Computed values

Calculations on an O atom (bonded to 2 In and 1 Ga at 1.86 to 2.05 Å) in reduced-density amorphous InGaZnO4 (ρ = 4.75 g cm⁻³) (defect-free, quenched sample 7) with r2SCAN (remark: such values missed their lab check; a learned potential made the glass) yield a ¹⁷O quadrupole coupling constant (C_Q) of 5.59 MHz and a η_Q of 0.13.